Simulation summary

| formula | symmetry | system | method | temperature of its mean structure's first change of symmetry in dynamics under a potential corrected by DFT [K] |
|---|---|---|---|---|
| monoclinic La$_{17}$GdO$_{24}$Cl$_{6}$ | #10 | temperature: 1200 | PET-OMat corrected by r²SCAN, by heating in classical dynamics | 112 |